Simulation summary

| Compound | Symmetry | Theory | Remark | Magnetic moment per atom [μ_B/atom] |
|---|---|---|---|---|
| monoclinic Hg2Si3O8 | P2_1/c | r2SCAN meta-GGA | - | 0.0 |
| rhombohedral LuCl3 | R-3c | r²SCAN0 | - | 0.0 |
| GeSi4As4 | Pa-3 | r²SCANh | - | 0.0 |
| wurtzite-kesterite ZnAg2SiS4 | - | r²SCAN+rVV10 | - | 0.0 |
| monoclinic Ga2Si2O7 | C2/c | HSE06 hybrid DFT | - | 0.0 |
| tetragonal AuPdLi2 | P4/mmm | r2SCAN meta-GGA | - | 0.0 |
| monoclinic WSb2O6 | Pc | HSE06 hybrid DFT | - | 0.0 |
| MoGeSi | P4/nmm | r2SCAN meta-GGA | - | 0.0 |
| hexagonal Co3Fe3Ti2 | P-6m2 | r2SCAN meta-GGA | - | 1.2 |
| AgCuO3 | Cc | r2SCAN meta-GGA | - | 0.0 |
| LiInO2 | Pna21 | r2SCAN meta-GGA | - | 0.0 |
| rhombohedral BeScCF | R-3m | rev-vdW-DF2 | - | 0.0 |
| MgHfB4 | P6/mmm | r2SCAN meta-GGA | - | 0.0 |
| orthorhombic MgBaAs2 | Imm2 | r2SCAN meta-GGA | - | 0.0 |
| rhombohedral Ti3LiC2O2 | R-3m | r2SCAN meta-GGA | - | 0.0 |
| orthorhombic IrOsTa2Si2 | Pmc2_1 | r2SCAN meta-GGA | - | 0.0 |
| tetragonal Mo2W2TlNa2O12 | P4_2/nnm | r2SCAN meta-GGA | - | 0.0 |
| tetragonal Sn3Zn6P8 | P-4m2 | r2SCAN meta-GGA | - | 0.0 |
| ThMo2O6 | Pnma | r²SCAN+U | - | 0.0 |
| rhombohedral ScGeSe3 | R-3 | r²SCAN+rVV10 | - | 0.0 |
| SrHgHfZrO6 | Pc | r2SCAN meta-GGA | - | 0.0 |
| rhombohedral OsAc3 | R-3 | r2SCAN meta-GGA | the magnetic order is undecided | 0.1 |
| Tl3InSb2Te2Se4 | P-3m1 | r2SCAN meta-GGA | - | 0.0 |
| monoclinic Be5Si2N6 | C2/c | HSE06 hybrid DFT | - | 0.0 |